Calculated properties

Au8In2Sn in Immm, #71 by r2SCAN → colour CIELAB (L*) 88, colour CIELAB (a*) -1, colour CIELAB (b*) 5, colour CIELAB (C*) 5
ordered Ca3Ga0.5Al0.5 in I4/mmm, #139 by r2SCAN → colour CIELAB (L*) 85, colour CIELAB (a*) 0.00, colour CIELAB (b*) 20, colour CIELAB (C*) 20
Sr2CaMg2 in P4/mbm, #127 by r2SCAN → colour CIELAB (L*) 91, colour CIELAB (a*) -1, colour CIELAB (b*) 10, colour CIELAB (C*) 10
ordered PdSn0.25Ge0.75 in Pm, #6 by r2SCAN → colour CIELAB (L*) 80, colour CIELAB (a*) -1, colour CIELAB (b*) 1, colour CIELAB (C*) 2
ordered Au2Ga0.5Al0.5 in P4/mmm, #123 by r2SCAN → colour CIELAB (L*) 86, colour CIELAB (a*) -1, colour CIELAB (b*) 5, colour CIELAB (C*) 5
Ca2Pt7GaP3 in I-4m2 by r2SCAN → colour CIELAB (L*) 78, colour CIELAB (a*) 1, colour CIELAB (b*) 5, colour CIELAB (C*) 5
Ba2Cu3AuSb4 in P-4m2, #115 by r2SCAN → colour CIELAB (L*) 73, colour CIELAB (a*) -5, colour CIELAB (b*) -5, colour CIELAB (C*) 7
Ca2CuAu4Ge3 in P-4m2, #115 by r2SCAN → colour CIELAB (L*) 79, colour CIELAB (a*) 0.00, colour CIELAB (b*) 0.00, colour CIELAB (C*) 1
Zn2SnSb2 in I4cm by r2SCAN+rVV10 → colour CIELAB (L*) 80, colour CIELAB (a*) 1, colour CIELAB (b*) -5, colour CIELAB (C*) 5
Nb2W3 in I4/mmm, #139 by r2SCAN → colour CIELAB (L*) 80, colour CIELAB (a*) 1, colour CIELAB (b*) 2, colour CIELAB (C*) 3
PtAu5 in Cmmm, #65 by r2SCAN → colour CIELAB (L*) 84, colour CIELAB (a*) 1, colour CIELAB (b*) 7, colour CIELAB (C*) 7
Sr2ScPt4Zn3 in P-4m2 by r2SCAN → colour CIELAB (L*) 78, colour CIELAB (a*) -1, colour CIELAB (b*) 9, colour CIELAB (C*) 10
Ru2VGe in P4/mmm, #123 by r2SCAN → colour CIELAB (L*) 81, colour CIELAB (a*) -3, colour CIELAB (b*) 3, colour CIELAB (C*) 4
In5Ga2Sn5 in C2/m by r2SCAN → colour CIELAB (L*) 95, colour CIELAB (a*) 0.00, colour CIELAB (b*) 0.00, colour CIELAB (C*) 0.00
Tb2CdGe2 in P4/mbm, #127 by r2SCAN → colour CIELAB (L*) 76, colour CIELAB (a*) -2, colour CIELAB (b*) 0.00, colour CIELAB (C*) 2
Sr2Pd5In4 in Fmmm by r2SCAN → colour CIELAB (L*) 81, colour CIELAB (a*) 0.00, colour CIELAB (b*) 9, colour CIELAB (C*) 9